a shorted capacitor of monoclinic (P21/c) ZrO2 (001) between Ni(001) electrodes (8 cation planes, film clamped to the polar phase's lattice, twofold axis a along the polar phase's long axis, fcc Ni strained to the film, abrupt single-domain model) was studied in PBEsol with a finer k-mesh on r2SCAN+rVV10 geometries (remark: not checked against measurements), where its relative energy E_rel (reference: same electrode/film/electrode stack with a polar film) equals -68 meV per formula unit.